Simulation summary

* Cd2 P3 Sb1 Sn2 (C2): r2SCAN+rVV10 and r2SCAN C46 0.1 GPa
* As1 Rh1 S1 (Pca2₁): r²SCAN (remark: signs depend on the cell's orientation) piezoelectric stress constant (e15) -0.16 C/m², piezoelectric stress constant (e24) -0.04 C/m², piezoelectric stress constant (e31) -0.17 C/m², piezoelectric stress constant (e32) 0.10 C/m², piezoelectric stress constant (e33) 0.14 C/m²
* rock-salt strontium sulphide: r2SCAN+rVV10 highest lattice vibrational frequency 293 cm⁻¹, highest LO phonon frequency at Γ 293 cm⁻¹, average phonon wavenumber 163 cm⁻¹, Debye characteristic temperature from the first moment of the phonon spectrum 313 K, largest phonon band gap 9 cm⁻¹, vibrational zero-point energy 30.4 meV atom⁻¹; vs measured: zone-centre LO phonon = 282 cm⁻¹
* Mg1 Ru1 Sn4 (I4/mcm), p-type carriers: HSE06 + SOC largest ratio of power factor to scattering time at room temperature 2.1 ×10¹⁰ W/(m K² s), largest ratio of power factor to scattering time at 600 K 1.9 ×10¹⁰ W/(m K² s), largest ratio of power factor to scattering time at 900 K 2.4 ×10¹⁰ W/(m K² s)
* P5 Pd5 Sr4 (Cmcm): GGA-PBEsol critical temperature for superconductivity with Coulomb parameter μ* = 0.10 0.36 K, critical temperature for superconductivity with Coulomb parameter μ* = 0.16 0.00 K
* rubidium diuranate (P2₁/c): r²SCAN theoretical lowest direct bandgap including spin-orbit interaction 1.59 eV
* Cd1 Sb2 (I4₁22), temperature: 600 K: r2SCAN+rVV10 phonon thermal conductivity 0.84 W/mK, lattice thermal conductivity without isotope scattering 0.85 W/mK, polycrystalline lattice thermal conductivity (100 nm grain size) 0.67 W/mK, lattice component of thermal diffusivity 0.64 mm²/s, CV per unit volume 1.31 MJ/(m³ K), heat-capacity-weighted anharmonic linewidth (% of frequency) 7.0
* CuMoTeO6 (P-421m): r2SCAN+rVV10 (remark: has imaginary modes) most imaginary phonon frequency -95 cm⁻¹, highest lattice vibrational frequency 977 cm⁻¹, highest LO phonon frequency at Γ 975 cm⁻¹